Q: What does SevenNet-0 (machine-learned potential) give for Zn2Ga2O5 (P63/mmc)?
A: The elastic constant C44 is 45.80 GPa, the Poisson's ratio (Hill average) is 0.367, the longitudinal speed of sound in a polycrystal is 6.174 km/s, the transverse speed of sound in a polycrystal is 2.827 km/s and the elastic Debye temperature is 421.6 K.

Task: estimate the rigid-ion Morse (force field) result for SnSiO4 (F-43m).
Answer: lowest optical phonon at the zone centre (negative if imaginary) 76.57 cm⁻¹

Q: What does PBEsol give for Nb1 O6 Pb2 Sc1 (Amm2) ((001) biaxial strain, ε = -0.5%) (remark: doubtful)?
A: The electron effective mass is 0.99 electron masses.

Q: What does PBEsol give for Br1 I2 Pb1 Tl1 (P4/mmm)?
A: The lattice constant a is 6.215 Å, the lattice constant c is 5.762 Å, the density is 5.560 g/cm³, the mean distance to the nearest neighbour is 3.243 Å, the shortest distance from I to its first shell of neighbours is 3.107 Å and the longest distance from I to its first shell of neighbours is 3.107 Å.